Computed values

When the aqueous cleavage of the Hf-O bond of Hf(OH)2F-OHf(OH)3 (a cluster model of HfO2) by H3PO4 (3 further explicit waters, etchant at 1 mol/L, a path on which the metal first binds the new group) is calculated with ωB97M-V/SMD//B3LYP-D4 (remark: this method missed its lab check; includes the metal's uptake of water; the metal may hold too few waters; forms with a further bridge, which can be much lower, were left out), the Gibbs free energy of association of the separated reactants into the reactant complex at 25 °C is -107.8 kJ/mol, the G_rel of the 1st TS (forming Hf–O bond, 25 °C, zero at separated reactants) is -87.2 kJ/mol, the Gibbs free energy of the first intermediate (bond intact, new non-water ligand on the metal) relative to the separated reactants at 25 °C is -140.5 kJ/mol, the ΔG of the second intermediate vs. separated reactants (bond intact, new ligand other than H2O on the metal, 25 °C) is -82.7 kJ/mol, the TS3 free energy vs. free reactants (Hf-O bond rupture, 25 °C) is -67.3 kJ/mol and the ΔG_PC relative to isolated reactants (T = 25 °C) is -89.2 kJ/mol.

We ran r2SCAN with semicore states on an In atom (bonded to 6 O at 2.16 to 2.32 Å) in low-density amorphous InGaZnO4 (5.53 g/cm³) (pristine, quenched model 2) (remark: such values missed their lab check, which had only other elements; a learned potential made the glass) and found that its ¹¹⁵In nuclear quadrupole coupling constant (C_Q) is 131 MHz.

We ran PBEsol + Boltzmann transport with a constant mean free path on hexagonal InTaSe2 (indium tantalum selenide) in P-6m2, #187 (after r2SCAN structural relaxation) (remark: the same calculation in r2SCAN missed its lab check; the lattice has imaginary phonons at 295 K in one or more functionals) and found that its apparent Hall density at T = 295 K based on the magnitude of the average R_H is 1.27 ×10²² cm⁻³ and its μ_Hall/ℓ (T = 295 K, MFP ℓ in nm) is 2.10 cm²/(V s).

When the band of the C-H stretch of CH2 bonded to C and N (mixed with the symmetric C-H stretch of CH3 bonded to N; antisymmetric C-H stretch of CH2 bonded to C and N; the lower in wavenumber of 2 such; one mode per cell) at the reacting site after the step Ge-H* + Hf(NEtMe)4 → Ge-Hf(NEtMe)3* + HNEtMe on Ge(100)-(2×1), with one H on each dimer atom (1.3 nm² cell) is calculated with rev-vdW-DF2 (remark: the product may have lower forms), the mean bond length ⟨r⟩ of the stretching bonds is 1.111 Å.